First-principles data

## Rb₂PaW₃O₁₂ (R3̄m)
r2SCAN results
reflectivity for light of wavelength 450 nm: 17 %
reflectivity for light of wavelength 550 nm: 13 %
reflectivity for light of wavelength 633 nm: 12 %
reflectivity for light of wavelength 650 nm: 11 %

## Ni3RhCu (P21/m)
r2SCAN results
Ni-3d N(EF) per eV per Ni atom: 1.05
Rh-4d N(EF) per eV per Rh atom: 0.82
Cu-3d N(EF) per eV per Cu atom: 0.24

## NiAlON (P4/nmm)
r2SCAN results
NN Al–N separation: 1.84 Å
NN Ni–N separation: 1.90 Å
NN Al–O separation: 1.96 Å

## GaBrCl (C2/m)
r²SCAN+rVV10 shifted to the HSE06 gap results
refractive index along the b axis at 589 nm: 1.89
refractive index at 589 nm normal to the ab plane: 1.97
refractive index along the a axis at 589 nm: 2.11

## BaCe₂CoN₄ (Cmcm)
r2SCAN results
hole effective mass along the a axis: 2.0 mₑ
effective mass of holes in the c direction: 5.0 mₑ

## LaMn₂Al₁₀ (Cmcm)
r2SCAN results
La 5d PDOS per atom integrated over occupied states: 2.5
occupied La 5d band center relative to the Fermi level: -2.69 eV
La 4f PDOS per atom integrated over occupied states: 0.2
occupied La 4f band center relative to the Fermi level: -1.40 eV
Mn 3d PDOS per atom integrated over occupied states: 5.9
occupied Mn 3d band center relative to the Fermi level: -2.23 eV

## Ba₃ZnSb₂O₉ (P3̄m1)
r2SCAN results
calculated Eg (direct): 1.12 eV
bandgap calculated with spin–orbit coupling (SOC): 0.98 eV

## InSiS₃ (P3̄1m)
GW (G0W0 from r²SCAN) results
calculated Eg (direct): 3.24 eV
QP weight at the VBM: 0.77
Z factor at the conduction band edge: 0.80
bandgap calculated with spin–orbit coupling (SOC): 2.43 eV
calculated spin-orbit-corrected direct band-gap energy: 3.22 eV

## RbLiZrSe₃ (P2₁/m)
r²SCAN+rVV10 results
NN Li–Se separation: 2.49 Å
NN Zr–Se separation: 2.60 Å
NN Rb–Se separation: 3.41 Å

## CsKNaH₃ (P2₁/m)
r2SCAN results
Cs 5p PDOS per atom integrated over occupied states: 6.0
DOS-weighted average of E − E_VBM over occupied Cs 5p states: -8.35 eV
K 3p PDOS per atom integrated over occupied states: 6.0
DOS-weighted average of E − E_VBM over occupied K 3p states: -13.25 eV
H 1s PDOS per atom integrated over occupied states: 1.6
DOS-weighted average of E − E_VBM over occupied H 1s states: -0.76 eV

## HfMnRuPt (F-43m)
r2SCAN results
magnetization: 0.90 T
spin polarization at EF: 5 %

## SmBiNi2O6 (R3)
r²SCAN+U results
total moment (4f moments not included): 0.00 μB per formula unit

## YCoRh₂B (P4/mmm)
r2SCAN results
magnetization: 0.16 T
spin polarization at EF: -84 %

## MgZrRhCu (F4̄3m)
r2SCAN results
average Bader volume of Mg: 5.5 Å^3
average Bader volume of Zr: 14.1 Å^3
average Bader volume of Rh: 26.4 Å^3
average Bader volume of Cu: 19.1 Å^3

## ordered K₀.₅Na₁.₅PaSe₃ (C2/m)
r²SCAN+rVV10 results
NN Pa–Se separation: 2.71 Å
NN Na–Se separation: 2.92 Å
NN K–Se separation: 3.16 Å

## HfZrCu₃ (Cmcm)
r2SCAN results
dNN(Cu–Cu): 2.42 Å
NN Hf–Cu separation: 2.72 Å
NN Zr–Cu separation: 2.84 Å

## Li₂SrPuO₆ (R3̄)
r²SCAN shifted to the HSE06 gap results
calculated blueshift of the absorption onset from the bandgap: 0.02 eV
direct-transition absorption onset at α = 10 × 10⁴ cm⁻¹: 3.69 eV
absorption coefficient at 589 nm from direct transitions: 0.00 per μm
ideal solar cell efficiency η (thickness L = 0.5 μm, direct absorption): 10.6 %

## IrPTe (Pbca)
r²SCAN shifted to the HSE06 gap results
long-wavelength limit of the optical refractive index n∞: 3.95
high-frequency relative permittivity: 15.6
RI at 589 nm: 4.78
static electronic birefringence: 0.364
birefringence at 589 nm: 0.512
direct-transition absorption onset at α = 1 × 10⁴ cm⁻¹: 1.74 eV

## AgPbMn₂Cl₈ (P1̄)
r²SCAN+U+rVV10 results
volume per atom: 24.3 A^3/atom

## Rb₂CoS₂ (Ibam)
r²SCAN+rVV10 results
largest local spin moment inside an integration sphere: 2.26 μ_B

## Ba₂Ag₂Ga (C2/m)
r2SCAN results
Ba 5p PDOS per atom integrated over occupied states: 6.0
occupied Ba 5p band center relative to the Fermi level: -14.14 eV
Ag 4d PDOS per atom integrated over occupied states: 9.9
occupied Ag 4d band center relative to the Fermi level: -4.89 eV
Ga 4s PDOS per atom integrated over occupied states: 1.7
occupied Ga 4s band center relative to the Fermi level: -5.89 eV

## Ba₃Cu₂Sn₇ (Cmmm)
r2SCAN results
reflectivity for light of wavelength 450 nm: 51 %
reflectivity for light of wavelength 550 nm: 58 %
reflectivity for light of wavelength 633 nm: 61 %
reflectivity for light of wavelength 650 nm: 61 %

## Pt₉Sn₂Sb (P4/mmm)
r2SCAN results
reflectivity for light of wavelength 450 nm: 59 %
reflectivity for light of wavelength 550 nm: 63 %
reflectivity for light of wavelength 633 nm: 59 %
reflectivity for light of wavelength 650 nm: 59 %

## W₂B₃ (Imm2)
r2SCAN results
density of states at the Fermi energy: 0.25 per eV per atom